Relaxed structures from a DFT study of Bi substituting for Cu at the Σ9 (221)[1-10] symmetric tilt grain boundary in fcc Cu; one Bi atom per 0.39 nm² of boundary, pulled along its normal at 0 K with the lateral lattice held, 80-site bicrystal 5.1 Å across at its narrowest with boundaries 12 Å apart

They can include metastable forms, forms that only their symmetry keeps from distorting, and reference structures, such as a clean host or a free molecule. Many lattices were held, and may come from another functional. Learned potentials proposed many of the starting structures, and made any amorphous part.

A periodic cell (80 Cu atoms), relaxed in RPBE with the lattice held, which leaves a tensile stress of 8.3 GPa along z:
80
Lattice="5.2044 0 0 2.6022 7.8066 0 0 0 26.5602" pbc="T T T"
Cu 2.596 0.758 0.6
Cu 5.199 0.758 0.6
Cu 1.295 2.919 1.243
Cu 3.897 2.918 1.243
Cu 2.596 5.15 1.697
Cu 5.198 5.15 1.696
Cu 3.898 7.284 2.49
Cu 6.5 7.284 2.491
Cu 2.597 1.648 3.138
Cu 5.199 1.648 3.138
Cu 1.295 3.874 3.718
Cu 3.898 3.875 3.715
Cu 2.597 6.036 4.375
Cu 5.199 6.036 4.374
Cu 1.295 0.395 5.073
Cu 3.898 0.395 5.073
Cu 2.597 2.588 5.655
Cu 5.199 2.588 5.656
Cu 3.9 4.771 6.291
Cu 6.502 4.771 6.291
Cu 2.599 6.931 6.983
Cu 5.201 6.93 6.982
Cu 1.299 1.308 7.62
Cu 3.901 1.308 7.619
Cu 2.601 3.502 8.202
Cu 5.204 3.502 8.203
Cu 3.903 5.669 8.9
Cu 6.505 5.669 8.9
Cu 2.602 0.022 9.558
Cu 5.204 0.022 9.559
Cu 1.302 2.249 10.138
Cu 3.904 2.248 10.137
Cu 2.603 4.418 10.783
Cu 5.205 4.418 10.783
Cu 3.905 6.551 11.579
Cu 6.507 6.551 11.578
Cu 2.607 0.976 12.031
Cu 5.209 0.977 12.032
Cu 1.305 3.138 12.675
Cu 3.906 3.138 12.675
Cu 2.602 7.038 13.88
Cu 5.204 7.039 13.88
Cu 3.904 4.878 14.525
Cu 6.506 4.878 14.525
Cu 2.603 2.645 14.975
Cu 5.205 2.645 14.975
Cu 1.3 0.513 15.771
Cu 3.903 0.513 15.771
Cu 2.601 6.149 16.419
Cu 5.203 6.149 16.418
Cu 3.902 3.921 16.996
Cu 6.504 3.922 16.998
Cu 2.601 1.761 17.655
Cu 5.203 1.761 17.655
Cu 3.902 7.402 18.354
Cu 6.504 7.401 18.354
Cu 2.601 5.208 18.937
Cu 5.203 5.208 18.935
Cu 1.298 3.025 19.571
Cu 3.9 3.025 19.572
Cu 2.598 0.866 20.265
Cu 5.201 0.867 20.264
Cu 3.899 6.489 20.9
Cu 6.501 6.489 20.901
Cu 2.597 4.295 21.483
Cu 5.199 4.295 21.482
Cu 1.295 2.129 22.182
Cu 3.898 2.13 22.182
Cu 2.597 7.776 22.838
Cu 5.199 7.776 22.838
Cu 3.898 5.549 23.418
Cu 6.499 5.549 23.417
Cu 2.596 3.38 24.065
Cu 5.199 3.38 24.065
Cu 1.294 1.247 24.86
Cu 3.897 1.247 24.86
Cu 2.594 6.822 25.311
Cu 5.196 6.821 25.311
Cu 3.896 4.662 25.956
Cu 6.498 4.662 25.956

A periodic cell (80 Cu atoms), relaxed in RPBE with the lattice held, which leaves a tensile stress of 10.8 GPa along z:
80
Lattice="5.2044 0 0 2.6022 7.8066 0 0 0 27.3119" pbc="T T T"
Cu 2.601 0.677 0.609
Cu 5.203 0.678 0.608
Cu 1.3 2.855 1.322
Cu 3.902 2.854 1.324
Cu 2.601 5.09 1.752
Cu 5.203 5.09 1.752
Cu 3.902 7.24 2.579
Cu 6.505 7.24 2.579
Cu 2.601 1.602 3.246
Cu 5.203 1.602 3.247
Cu 1.298 3.841 3.833
Cu 3.9 3.842 3.832
Cu 2.599 6.013 4.506
Cu 5.201 6.013 4.505
Cu 1.297 0.376 5.229
Cu 3.9 0.376 5.23
Cu 2.598 2.576 5.817
Cu 5.201 2.576 5.819
Cu 3.899 4.77 6.46
Cu 6.501 4.77 6.461
Cu 2.597 6.933 7.181
Cu 5.199 6.933 7.18
Cu 1.296 1.317 7.833
Cu 3.898 1.317 7.833
Cu 2.596 3.521 8.412
Cu 5.198 3.521 8.414
Cu 3.897 5.691 9.136
Cu 6.499 5.691 9.134
Cu 2.595 0.053 9.817
Cu 5.197 0.052 9.82
Cu 1.293 2.296 10.4
Cu 3.895 2.296 10.398
Cu 2.594 4.468 11.062
Cu 5.196 4.467 11.063
Cu 3.896 6.612 11.903
Cu 6.498 6.613 11.902
Cu 2.595 1.044 12.324
Cu 5.196 1.045 12.324
Cu 1.292 3.224 13.031
Cu 3.894 3.225 13.031
Cu 2.594 7.128 14.27
Cu 5.197 7.127 14.269
Cu 3.896 4.948 14.978
Cu 6.499 4.948 14.976
Cu 2.595 2.71 15.399
Cu 5.197 2.71 15.399
Cu 1.294 0.565 16.238
Cu 3.896 0.565 16.238
Cu 2.595 6.2 16.903
Cu 5.197 6.201 16.902
Cu 3.898 3.957 17.483
Cu 6.5 3.957 17.481
Cu 2.597 1.789 18.165
Cu 5.199 1.789 18.166
Cu 3.899 7.426 18.888
Cu 6.501 7.426 18.887
Cu 2.598 5.223 19.469
Cu 5.2 5.223 19.468
Cu 1.297 3.032 20.118
Cu 3.899 3.032 20.118
Cu 2.599 0.869 20.841
Cu 5.2 0.869 20.84
Cu 3.9 6.481 21.484
Cu 6.502 6.481 21.484
Cu 2.599 4.28 22.07
Cu 5.201 4.28 22.069
Cu 1.298 2.112 22.796
Cu 3.901 2.112 22.798
Cu 2.6 7.747 23.468
Cu 5.202 7.747 23.468
Cu 3.903 5.506 24.053
Cu 6.505 5.506 24.052
Cu 2.602 3.339 24.723
Cu 5.204 3.339 24.724
Cu 1.301 1.189 25.551
Cu 3.903 1.19 25.552
Cu 2.602 6.759 25.975
Cu 5.204 6.759 25.975
Cu 3.904 4.584 26.695
Cu 6.506 4.584 26.692

A periodic cell (80 Cu atoms), relaxed in RPBE with the lattice held, which leaves a tensile stress of 12.6 GPa along z:
80
Lattice="5.2044 0 0 2.6022 7.8066 0 0 0 28.0636" pbc="T T T"
Cu 2.601 0.602 0.56
Cu 5.204 0.601 0.56
Cu 1.301 2.754 1.441
Cu 3.903 2.754 1.441
Cu 2.602 5.004 1.845
Cu 5.204 5.005 1.848
Cu 3.903 7.211 2.607
Cu 6.506 7.21 2.607
Cu 2.601 1.535 3.407
Cu 5.203 1.535 3.406
Cu 1.298 3.798 3.961
Cu 3.9 3.797 3.962
Cu 2.598 6.006 4.584
Cu 5.2 6.005 4.583
Cu 1.297 0.333 5.43
Cu 3.9 0.334 5.429
Cu 2.597 2.563 5.985
Cu 5.199 2.564 5.985
Cu 3.897 4.789 6.586
Cu 6.499 4.789 6.587
Cu 2.596 6.918 7.428
Cu 5.198 6.918 7.428
Cu 1.294 1.338 8.031
Cu 3.895 1.337 8.031
Cu 2.594 3.567 8.587
Cu 5.195 3.567 8.586
Cu 3.895 5.703 9.432
Cu 6.496 5.703 9.432
Cu 2.592 0.104 10.052
Cu 5.194 0.103 10.053
Cu 1.288 2.365 10.61
Cu 3.89 2.365 10.61
Cu 2.589 4.497 11.407
Cu 5.191 4.497 11.407
Cu 3.89 6.702 12.166
Cu 6.493 6.702 12.168
Cu 2.588 1.145 12.576
Cu 5.19 1.145 12.575
Cu 1.288 3.298 13.452
Cu 3.89 3.298 13.45
Cu 2.592 7.202 14.596
Cu 5.194 7.203 14.595
Cu 3.891 5.048 15.467
Cu 6.493 5.048 15.468
Cu 2.59 2.799 15.876
Cu 5.192 2.8 15.88
Cu 1.29 0.595 16.639
Cu 3.892 0.595 16.64
Cu 2.591 6.268 17.434
Cu 5.193 6.269 17.433
Cu 3.894 4.008 17.991
Cu 6.497 4.008 17.992
Cu 2.595 1.8 18.615
Cu 5.197 1.8 18.613
Cu 3.895 7.471 19.457
Cu 6.497 7.471 19.457
Cu 2.595 5.242 20.012
Cu 5.197 5.242 20.013
Cu 1.295 3.016 20.617
Cu 3.897 3.017 20.617
Cu 2.596 0.886 21.459
Cu 5.198 0.886 21.459
Cu 3.898 6.466 22.059
Cu 6.501 6.466 22.059
Cu 2.599 4.236 22.617
Cu 5.2 4.236 22.617
Cu 1.296 2.103 23.464
Cu 3.899 2.103 23.464
Cu 2.599 7.699 24.08
Cu 5.201 7.699 24.081
Cu 3.902 5.438 24.64
Cu 6.504 5.438 24.64
Cu 2.601 3.308 25.441
Cu 5.203 3.308 25.441
Cu 1.301 1.099 26.193
Cu 3.903 1.1 26.194
Cu 2.603 6.658 26.604
Cu 5.205 6.659 26.605
Cu 3.903 4.506 27.487
Cu 6.505 4.507 27.486

A periodic cell (80 Cu atoms), relaxed in RPBE with the lattice held, which leaves a tensile stress of 10.4 GPa along z:
80
Lattice="5.2044 0 0 2.6022 7.8066 0 0 0 28.8153" pbc="T T T"
Cu 2.596 0.505 0.229
Cu 5.199 0.504 0.23
Cu 1.296 2.327 1.75
Cu 3.898 2.327 1.749
Cu 2.596 4.732 2.033
Cu 5.198 4.731 2.034
Cu 3.897 7.238 2.281
Cu 6.498 7.239 2.28
Cu 2.597 1.195 3.837
Cu 5.2 1.195 3.837
Cu 1.295 3.631 4.099
Cu 3.897 3.631 4.099
Cu 2.595 6.097 4.319
Cu 5.198 6.098 4.319
Cu 1.296 0.052 5.918
Cu 3.898 0.052 5.919
Cu 2.597 2.505 6.156
Cu 5.199 2.505 6.156
Cu 3.899 4.976 6.396
Cu 6.501 4.977 6.396
Cu 2.599 6.725 7.993
Cu 5.201 6.725 7.993
Cu 1.298 1.389 8.233
Cu 3.9 1.39 8.233
Cu 2.599 3.843 8.47
Cu 5.202 3.842 8.471
Cu 3.902 5.605 10.07
Cu 6.505 5.605 10.07
Cu 2.6 0.263 10.29
Cu 5.202 0.263 10.291
Cu 1.298 2.7 10.552
Cu 3.9 2.7 10.551
Cu 2.6 4.462 12.107
Cu 5.202 4.463 12.107
Cu 3.9 6.969 12.356
Cu 6.502 6.969 12.356
Cu 2.599 1.567 12.64
Cu 5.201 1.568 12.64
Cu 1.298 3.391 14.159
Cu 3.901 3.391 14.159
Cu 2.599 7.299 14.634
Cu 5.202 7.3 14.634
Cu 3.899 5.478 16.157
Cu 6.501 5.477 16.157
Cu 2.599 3.072 16.439
Cu 5.201 3.072 16.439
Cu 1.299 0.562 16.687
Cu 3.901 0.562 16.688
Cu 2.598 6.608 18.247
Cu 5.2 6.608 18.247
Cu 3.901 4.169 18.504
Cu 6.503 4.17 18.505
Cu 2.601 1.704 18.725
Cu 5.203 1.703 18.724
Cu 3.899 7.751 20.328
Cu 6.502 7.75 20.327
Cu 2.598 5.295 20.563
Cu 5.201 5.295 20.563
Cu 1.297 2.823 20.802
Cu 3.899 2.823 20.802
Cu 2.596 1.076 22.403
Cu 5.199 1.076 22.403
Cu 3.897 6.411 22.641
Cu 6.5 6.41 22.641
Cu 2.596 3.955 22.877
Cu 5.198 3.955 22.877
Cu 1.293 2.196 24.48
Cu 3.895 2.196 24.481
Cu 2.595 7.536 24.699
Cu 5.197 7.536 24.699
Cu 3.897 5.098 24.957
Cu 6.499 5.098 24.957
Cu 2.595 3.339 26.518
Cu 5.197 3.338 26.518
Cu 1.295 0.827 26.765
Cu 3.897 0.827 26.765
Cu 2.596 6.228 27.046
Cu 5.198 6.227 27.047
Cu 3.896 4.408 28.57
Cu 6.499 4.408 28.571

A periodic cell (80 Cu atoms), relaxed in RPBE with the lattice held, which leaves a tensile stress of 9.7 GPa along z:
80
Lattice="5.2044 0 0 2.6022 7.8066 0 0 0 28.4395" pbc="T T T"
Cu 2.598 0.511 0.259
Cu 5.2 0.513 0.259
Cu 1.299 2.394 1.674
Cu 3.901 2.394 1.674
Cu 2.599 4.776 1.988
Cu 5.201 4.776 1.988
Cu 3.899 7.222 2.276
Cu 6.501 7.221 2.277
Cu 2.599 1.237 3.735
Cu 5.202 1.237 3.734
Cu 1.296 3.652 4.037
Cu 3.898 3.652 4.036
Cu 2.595 6.086 4.298
Cu 5.197 6.086 4.298
Cu 1.297 0.09 5.805
Cu 3.899 0.091 5.804
Cu 2.595 2.512 6.072
Cu 5.197 2.512 6.072
Cu 3.895 4.956 6.35
Cu 6.498 4.955 6.35
Cu 2.597 6.755 7.857
Cu 5.199 6.755 7.856
Cu 1.294 1.392 8.136
Cu 3.896 1.392 8.135
Cu 2.594 3.812 8.402
Cu 5.196 3.813 8.402
Cu 3.897 5.625 9.908
Cu 6.5 5.625 9.908
Cu 2.594 0.252 10.17
Cu 5.196 0.252 10.17
Cu 1.291 2.667 10.474
Cu 3.893 2.667 10.473
Cu 2.594 4.491 11.93
Cu 5.196 4.491 11.928
Cu 3.893 6.935 12.217
Cu 6.495 6.934 12.218
Cu 2.591 1.508 12.533
Cu 5.193 1.508 12.533
Cu 1.292 3.39 13.945
Cu 3.894 3.391 13.944
Cu 2.593 7.292 14.481
Cu 5.195 7.291 14.481
Cu 3.892 5.408 15.893
Cu 6.494 5.408 15.893
Cu 2.592 3.028 16.207
Cu 5.194 3.029 16.208
Cu 1.292 0.584 16.496
Cu 3.895 0.585 16.497
Cu 2.592 6.566 17.952
Cu 5.194 6.566 17.951
Cu 3.896 4.152 18.256
Cu 6.498 4.152 18.256
Cu 2.596 1.72 18.518
Cu 5.198 1.72 18.518
Cu 3.895 7.712 20.022
Cu 6.497 7.713 20.022
Cu 2.596 5.292 20.29
Cu 5.198 5.291 20.29
Cu 1.296 2.849 20.57
Cu 3.898 2.849 20.57
Cu 2.595 1.048 22.074
Cu 5.197 1.048 22.075
Cu 3.897 6.412 22.353
Cu 6.499 6.412 22.353
Cu 2.598 3.99 22.621
Cu 5.2 3.991 22.622
Cu 1.294 2.178 24.127
Cu 3.896 2.178 24.126
Cu 2.597 7.551 24.389
Cu 5.199 7.551 24.389
Cu 3.901 5.137 24.692
Cu 6.503 5.138 24.691
Cu 2.598 3.314 26.147
Cu 5.2 3.315 26.148
Cu 1.298 0.867 26.437
Cu 3.9 0.868 26.436
Cu 2.601 6.294 26.752
Cu 5.203 6.294 26.752
Cu 3.9 4.411 28.165
Cu 6.502 4.411 28.165

A periodic cell (80 Cu atoms), relaxed in RPBE with the lattice held, which leaves a tensile stress of 9.6 GPa along z:
80
Lattice="5.2044 0 0 2.6022 7.8066 0 0 0 28.2515" pbc="T T T"
Cu 2.602 0.51 0.295
Cu 5.204 0.509 0.295
Cu 1.302 2.441 1.624
Cu 3.905 2.44 1.624
Cu 2.604 4.798 1.962
Cu 5.205 4.8 1.962
Cu 3.903 7.199 2.295
Cu 6.505 7.199 2.294
Cu 2.603 1.268 3.663
Cu 5.206 1.268 3.663
Cu 1.299 3.66 4.003
Cu 3.901 3.66 4.002
Cu 2.599 6.061 4.306
Cu 5.2 6.061 4.306
Cu 1.299 0.119 5.726
Cu 3.902 0.119 5.726
Cu 2.599 2.51 6.024
Cu 5.2 2.51 6.025
Cu 3.898 4.923 6.343
Cu 6.501 4.923 6.343
Cu 2.598 6.775 7.766
Cu 5.201 6.775 7.766
Cu 1.296 1.381 8.08
Cu 3.898 1.38 8.079
Cu 2.595 3.774 8.38
Cu 5.196 3.774 8.38
Cu 3.897 5.636 9.804
Cu 6.502 5.635 9.805
Cu 2.595 0.231 10.104
Cu 5.196 0.232 10.104
Cu 1.291 2.624 10.441
Cu 3.893 2.624 10.439
Cu 2.593 4.495 11.816
Cu 5.196 4.495 11.816
Cu 3.894 6.902 12.145
Cu 6.496 6.901 12.146
Cu 2.591 1.456 12.483
Cu 5.193 1.456 12.482
Cu 1.292 3.384 13.82
Cu 3.894 3.383 13.82
Cu 2.592 7.28 14.407
Cu 5.194 7.281 14.407
Cu 3.892 5.366 15.757
Cu 6.494 5.366 15.756
Cu 2.593 3.002 16.084
Cu 5.194 3.002 16.084
Cu 1.292 0.59 16.407
Cu 3.895 0.59 16.408
Cu 2.592 6.536 17.801
Cu 5.194 6.536 17.8
Cu 3.897 4.137 18.129
Cu 6.498 4.136 18.128
Cu 2.597 1.729 18.419
Cu 5.199 1.729 18.419
Cu 3.897 7.686 19.863
Cu 6.497 7.686 19.863
Cu 2.597 5.287 20.154
Cu 5.199 5.286 20.154
Cu 1.298 2.866 20.46
Cu 3.901 2.866 20.461
Cu 2.596 1.028 21.904
Cu 5.199 1.027 21.904
Cu 3.899 6.415 22.211
Cu 6.501 6.415 22.211
Cu 2.601 4.016 22.502
Cu 5.203 4.016 22.503
Cu 1.297 2.164 23.944
Cu 3.899 2.163 23.944
Cu 2.601 7.566 24.237
Cu 5.203 7.565 24.237
Cu 3.903 5.167 24.567
Cu 6.508 5.167 24.567
Cu 2.602 3.301 25.954
Cu 5.204 3.302 25.955
Cu 1.302 0.895 26.283
Cu 3.905 0.895 26.284
Cu 2.605 6.341 26.61
Cu 5.207 6.341 26.609
Cu 3.905 4.422 27.951
Cu 6.507 4.422 27.951
